Simulation summary

Crystal & Space group & Case & Functional & Result \\
\hline
AlB2-type CaGa$_{2}$(11$\bar{2}$0) surface & - & 6.5 Å thin film & DFT (PBE) & mean nearest-neighbor separation 2.790 Å; slab thickness d between the centres of the outermost atoms 4.609 Å; minimum atomic pair distance r$_{min}$ 2.530 Å \\
LiSc(100) surface & P4/nmm & 9.6 Å thin film & DFT (PBEsol) & mean nearest-neighbor separation 2.970 Å; slab thickness d between the centres of the outermost atoms 8.410 Å; minimum atomic pair distance r$_{min}$ 2.825 Å \\
NiCu$_{2}$(100) surface & Immm & 3.7 Å thin film & DFT (PBEsol) & mean nearest-neighbor separation 2.391 Å; slab thickness d between the centres of the outermost atoms 2.415 Å; minimum atomic pair distance r$_{min}$ 2.255 Å \\
ZrTiGe2Si2 & C2 & (100) surface, 6.5 Å film & DFT (PBEsol) & mean nearest-neighbor separation 2.585 Å; slab thickness d between the centres of the outermost atoms 4.647 Å; minimum atomic pair distance r$_{min}$ 2.505 Å \\
PdIn & - & (110) film, thickness ~14 Å, Mg replacing the outermost In atoms & DFT (PBEsol) & mean nearest-neighbor separation 2.754 Å; thickness between the outermost atoms 11.54 Å; nearest-neighbour separation between a substitutional atom and the host film 2.818 Å \\
TaN & - & (10-10) film, about 8 Å thick, with Nb for the outermost Ta & DFT (PBEsol) & mean nearest-neighbor separation 2.075 Å; thickness between the outermost atoms 5.616 Å; nearest-neighbour separation between a substitutional atom and the host film 2.058 Å \\
In$_{2}$SeS & R3m & sheet, 2-layer & PBE+D3(BJ) & mean nearest-neighbor separation 2.593 Å; thickness between the outermost atoms 13.46 Å; average interlayer spacing 8.189 Å \\
ScNbCo$_{2}$Sb$_{2}$(11$\bar{2}$0) surface & R3m & 4.2 Å thin film & DFT (LDA) & mean nearest-neighbor separation 2.329 Å; slab thickness d between the centres of the outermost atoms 2.608 Å; minimum atomic pair distance r$_{min}$ 2.185 Å \\
InAl$_{2}$P$_{3}$(11$\bar{2}$0) surface & P3m1 & 4.0 Å thin film & DFT (PBE) & mean nearest-neighbor separation 2.346 Å; slab thickness d between the centres of the outermost atoms 2.705 Å; minimum atomic pair distance r$_{min}$ 2.305 Å \\
In$_{2}$Ga$_{2}$As$_{3}$Sb(010) surface & Cm & 4.2 Å thin film & DFT (PBEsol) & mean nearest-neighbor separation 2.494 Å; slab thickness d between the centres of the outermost atoms 3.307 Å; minimum atomic pair distance r$_{min}$ 2.413 Å \\
Ti$_{5}$Te$_{2}$Se$_{2}$(110) surface & C2/m & 13.4 Å thin film & DFT (PBEsol) & mean nearest-neighbor separation 2.566 Å; slab thickness d between the centres of the outermost atoms 11.72 Å; minimum atomic pair distance r$_{min}$ 2.414 Å \\
Sr$_{4}$Bi$_{2}$O(100) surface & I4/mmm & 7.6 Å thin film & DFT (PBE) & mean nearest-neighbor separation 2.899 Å; slab thickness d between the centres of the outermost atoms 5.428 Å; minimum atomic pair distance r$_{min}$ 2.463 Å \\
rock-salt cadmium telluride(110) surface & - & 10.7 Å thin film & DFT (PBE) & mean nearest-neighbor separation 2.958 Å; slab thickness d between the centres of the outermost atoms 8.763 Å; minimum atomic pair distance r$_{min}$ 2.902 Å \\
rock-salt SrS & Fm-3m & (001) surface, 12.1 Å film & DFT (PBE) & mean nearest-neighbor separation 2.995 Å; slab thickness d between the centres of the outermost atoms 9.105 Å; minimum atomic pair distance r$_{min}$ 2.968 Å \\
LaB5P & P4mm & (110) surface, 5.9 Å film & DFT (PBE) & mean nearest-neighbor separation 1.847 Å; slab thickness d between the centres of the outermost atoms 4.336 Å; minimum atomic pair distance r$_{min}$ 1.595 Å \\
SiPb(11$\bar{2}$0) surface & P6$_{3}$mc & 8.8 Å thin film & DFT (PBE) & mean nearest-neighbor separation 2.697 Å; slab thickness d between the centres of the outermost atoms 7.188 Å; minimum atomic pair distance r$_{min}$ 2.684 Å \\
titanium monosilicide & - & (001) film, thickness ~10 Å, Al replacing the outermost Si atoms & DFT (PBEsol) & mean nearest-neighbor separation 2.483 Å; thickness between the outermost atoms 9.610 Å; nearest-neighbour separation between a substitutional atom and the host film 2.500 Å \\
AuAg$_{6}$(11$\bar{2}$0) surface & R$\bar{3}$ & 11.4 Å thin film & DFT (PBEsol) & mean nearest-neighbor separation 2.796 Å; slab thickness d between the centres of the outermost atoms 10.50 Å; minimum atomic pair distance r$_{min}$ 2.724 Å \\
D022 tantalum trialuminide(100) surface & - & 3.8 Å thin film & DFT (PBEsol) & mean nearest-neighbor separation 2.663 Å; slab thickness d between the centres of the outermost atoms 1.891 Å; minimum atomic pair distance r$_{min}$ 2.634 Å \\
RuCoSi2 & - & (100) film, about 9 Å thick, with Pt for the outermost Ru & DFT (PBE) & mean nearest-neighbor separation 2.329 Å; thickness between the outermost atoms 8.247 Å; nearest-neighbour separation between a substitutional atom and the host film 2.357 Å \\
WMoTe$_{4}$ & Cm & sheet, 3-layer & PBE+D3(BJ) & mean nearest-neighbor separation 2.714 Å; thickness between the outermost atoms 17.37 Å; average interlayer spacing 6.869 Å \\
InGaSbAs(11$\bar{2}$0) surface & P3m1 & 4.4 Å thin film & DFT (PBE) & mean nearest-neighbor separation 2.541 Å; slab thickness d between the centres of the outermost atoms 2.791 Å; minimum atomic pair distance r$_{min}$ 2.454 Å \\
Sc2BiO4Br & - & (101) film, about 7 Å thick (on the ordered crystal's own axes), with Se for the outermost O & DFT (PBEsol) & mean nearest-neighbor separation 2.134 Å; thickness between the outermost atoms 8.849 Å; nearest-neighbour separation between a substitutional atom and the host film 2.533 Å \\
orthorhombic platinum silicide(001) surface & - & 8.9 Å thin film & DFT (PBEsol) & mean nearest-neighbor separation 2.398 Å; slab thickness d between the centres of the outermost atoms 7.840 Å; minimum atomic pair distance r$_{min}$ 2.372 Å \\